Simulation summary

We ran rev-vdW-DF2 on a freestanding sheet of monoclinic PtHfS₄ in P2/m, no. 10 (1 ML) (remark: doubtful: the cell's symmetry or starting geometry may have kept it from a lower structure) and found that its calculated smallest direct gap is 1.069 eV.

When a freestanding sheet of orthorhombic W₂S₃Se in Pmn2₁, no. 31 (3L) is calculated with DFT-LDA, the calculated smallest direct gap is 0.900 eV.

When the (10-10) wurtzite InSb surface in P6₃mc, no. 186 (12.1-Å-thick slab) is calculated with WC, the calculated smallest direct gap is 0.474 eV. In the lab, bulk InSb (sphalerite, F-43m) shows a band gap of 0.18 eV (at Γ).

We ran HSE on antifluorite Li2S in Fm-3m and found that its calculated smallest direct gap is 5.318 eV.

We ran HSE06@PBE on a freestanding sheet of orthorhombic In₂NCl in Pmn2₁, no. 31 (2L) and found that its calculated smallest direct gap is 1.806 eV.

We ran HSE06@PBE on wurtzite ZnS and found that its calculated smallest direct gap is 3.478 eV. Measurements on it find a band gap of 3.91 eV (2H, 2 K, gap at Gamma).

We ran GGA-PBE on the (1 0 0) orthorhombic Al₂GaIn₂Sb₅ surface in Imm2, no. 44 (6.8-Å-thick slab) and found that its calculated smallest direct gap is 0.488 eV.

When monoclinic In₄TeSe₂S in Cm, no. 8 is calculated with r2SCAN+D3(BJ), the calculated smallest direct gap is 0.843 eV.